| formula | case | method | remark | activation barrier from the separately adsorbed reactants [eV] |
|---|---|---|---|---|
| reaction Rh(acac)(cod)* + O* → Rh(CH3C(O)CHC(CH2)O)(cod)* + OH* on Rh(111) precovered with 5.1 O per nm² | 1.57 nm² cell, acac: acetylacetonate, cod: 1,5-cyclooctadiene | optB88-vdW//rev-vdW-DF2 | the same calculation in rev-vdW-DF2 missed its lab check on clean surfaces' barriers | 0.73 |